Calculated properties

MnRh2Al3 (space group #123), ε_biax = +3% in the (110) plane, all other strains zero by PBEsol+DMFT → maximum dynamically screened moment of a d shell in the paramagnetic state 2.871 μ_B, instantaneous d-shell moment (maximum over sites) 3.180 μ_B
CsCl-type CoAl, shear strain of +3.6% between the [110] and [001] directions by PBEsol+DMFT → maximum dynamically screened moment of a d shell in the paramagnetic state 0.132 μ_B, instantaneous d-shell moment (maximum over sites) 1.315 μ_B, quasi-particle mass in units of the bare band mass 1.388
Ti2VGe2Si4 (space group #21) by PBEsol+DMFT → maximum dynamically screened moment of a d shell in the paramagnetic state 0.133 μ_B, instantaneous d-shell moment (maximum over sites) 1.868 μ_B, quasi-particle mass in units of the bare band mass 1.139
Ti2ZnAl3 (space group #65) by PBEsol+DMFT → maximum dynamically screened moment of a d shell in the paramagnetic state 0.168 μ_B, instantaneous d-shell moment (maximum over sites) 1.662 μ_B, quasi-particle mass in units of the bare band mass 1.167
SrRu2S4O2 (space group #5) by PBEsol+DMFT → maximum dynamically screened moment of a d shell in the paramagnetic state 0.247 μ_B, instantaneous d-shell moment (maximum over sites) 1.657 μ_B, quasi-particle mass in units of the bare band mass 1.196
BaRh2GeAs (space group #42) by PBEsol+DMFT → maximum dynamically screened moment of a d shell in the paramagnetic state 0.033 μ_B, instantaneous d-shell moment (maximum over sites) 1.190 μ_B, quasi-particle mass in units of the bare band mass 1.053
AuRhTe2 (space group #166) by PBEsol+DMFT → maximum dynamically screened moment of a d shell in the paramagnetic state 0.000 μ_B, instantaneous d-shell moment (maximum over sites) 1.120 μ_B, quasi-particle mass in units of the bare band mass 1.030
ZrV2N (space group #129), cell parameters taken from ZrTa2N by PBEsol+DMFT → maximum dynamically screened moment of a d shell in the paramagnetic state 0.909 μ_B, instantaneous d-shell moment (maximum over sites) 2.164 μ_B, quasi-particle mass in units of the bare band mass 1.777
KNbS2 (space group #187) by PBEsol+DMFT → maximum dynamically screened moment of a d shell in the paramagnetic state 0.057 μ_B, instantaneous d-shell moment (maximum over sites) 1.658 μ_B
W2RhC (space group #194) by PBEsol+DMFT → maximum dynamically screened moment of a d shell in the paramagnetic state 0.098 μ_B, instantaneous d-shell moment (maximum over sites) 1.281 μ_B, quasi-particle mass in units of the bare band mass 1.081
Ru2O2IBr3 (space group #1) by PBEsol+DMFT → maximum dynamically screened moment of a d shell in the paramagnetic state 0.152 μ_B, instantaneous d-shell moment (maximum over sites) 1.550 μ_B, quasi-particle mass in units of the bare band mass 1.170
δ3-MoN by PBEsol+DMFT → maximum dynamically screened moment of a d shell in the paramagnetic state 0.108 μ_B, instantaneous d-shell moment (maximum over sites) 1.651 μ_B, quasi-particle mass in units of the bare band mass 1.114
Co2NiSi3P6 (space group C2) by PBEsol+DMFT → maximum dynamically screened moment of a d shell in the paramagnetic state 0.298 μ_B, instantaneous d-shell moment (maximum over sites) 1.423 μ_B, quasi-particle mass in units of the bare band mass 1.374
NiSiO3 (space group #148), -1.5% strain applied along the [0001] axis by PBEsol+DMFT → maximum dynamically screened moment of a d shell in the paramagnetic state 1.881 μ_B, instantaneous d-shell moment (maximum over sites) 1.912 μ_B
NaRhTe2 (space group #160) by PBEsol+DMFT → maximum dynamically screened moment of a d shell in the paramagnetic state 0.038 μ_B, instantaneous d-shell moment (maximum over sites) 1.112 μ_B
RuSn (space group P213) by PBEsol+DMFT → maximum dynamically screened moment of a d shell in the paramagnetic state 0.150 μ_B, instantaneous d-shell moment (maximum over sites) 1.460 μ_B
TiIrCoAl (space group #216), external pressure of 8 GPa by PBEsol+DMFT → maximum dynamically screened moment of a d shell in the paramagnetic state 0.640 μ_B, instantaneous d-shell moment (maximum over sites) 1.545 μ_B, quasi-particle mass in units of the bare band mass 2.030
IrRh3 (space group #65) by PBEsol+DMFT → maximum dynamically screened moment of a d shell in the paramagnetic state 0.131 μ_B, instantaneous d-shell moment (maximum over sites) 1.311 μ_B, quasi-particle mass in units of the bare band mass 1.158
TaNb2N3 (space group P63mc) by PBEsol+DMFT → maximum dynamically screened moment of a d shell in the paramagnetic state 0.062 μ_B, instantaneous d-shell moment (maximum over sites) 1.634 μ_B, quasi-particle mass in units of the bare band mass 1.062
Lu2TaNbSe8 (space group #3) by PBEsol+DMFT → maximum dynamically screened moment of a d shell in the paramagnetic state 0.043 μ_B, instantaneous d-shell moment (maximum over sites) 1.659 μ_B
TiSnSe4 (space group #17) by PBEsol+DMFT → maximum dynamically screened moment of a d shell in the paramagnetic state 0.064 μ_B, instantaneous d-shell moment (maximum over sites) 1.492 μ_B
Au3Pd2In (space group #187) by PBEsol+DMFT → maximum dynamically screened moment of a d shell in the paramagnetic state 0.009 μ_B, instantaneous d-shell moment (maximum over sites) 0.632 μ_B, quasi-particle mass in units of the bare band mass 1.014
pyrochlore Lu2V2O7 by PBEsol+DMFT → maximum dynamically screened moment of a d shell in the paramagnetic state 0.986 μ_B, instantaneous d-shell moment (maximum over sites) 1.523 μ_B
RuBiSe (space group #14) by PBEsol+DMFT → maximum dynamically screened moment of a d shell in the paramagnetic state 0.000 μ_B, instantaneous d-shell moment (maximum over sites) 1.448 μ_B